Calculated properties

According to r2SCAN meta-GGA, TiV3Mn4 [Fmmm, No. 69] (remark: doubtful) has a net magnetic moment μ of 0.1 μB/atom.

At the PBEsol+SOC level, Ti2CoCu [P4/mmm, No. 123] (at the lattice parameters of Ti2CoAu) shows a net magnetic moment μ of 0.2 μB/atom.

At the r2SCAN meta-GGA level, CsRb3Gd4S8 [R-3m] (on the lattice of CsRb3Gd4Se8) shows a net magnetic moment μ of 1.8 μB/atom.

According to GGA-PBEsol, CrMnAs2 [Pmn21, No. 31] (+0.5% equibiaxial strain in (100)) has a net magnetic moment μ of 0.7 μB/atom.

According to WC, BaFeTeO6 [P312, No. 149] has a net magnetic moment μ of 0.2 μB/atom.

At the GGA-PBEsol level, Y4V3GaO12 [P-1, No. 2] shows a net magnetic moment μ of 0.3 μB/atom.

According to rev-vdW-DF2, CuF3 [C2/m] (+1.5% shear strain between [010] and [001]) has a net magnetic moment μ of 0.5 μB/atom.

At the HSE06 hybrid DFT level, U2TlSe6 [Immm, No. 71] (+1.2% equibiaxial strain in (001)) shows a net magnetic moment μ of 0.5 μB/atom.

At the r2SCAN+D3(BJ) level, beta-O (-1% equibiaxial strain in (0001)) shows a net magnetic moment μ of 1.0 μB/atom.

According to HSE06 hybrid DFT, URhSn [P-62m, No. 189] has a net magnetic moment μ of 0.7 μB/atom.

According to v2-sregTM, Fe5Si [P-3m1] (+1% biaxial strain in the (0001) plane) has a net magnetic moment μ of 1.6 μB/atom.

At the r2SCAN meta-GGA level, MnH2 [I4/mmm] (at 10 GPa) (remark: not the ground state) shows a net magnetic moment μ of 0.0 μB/atom.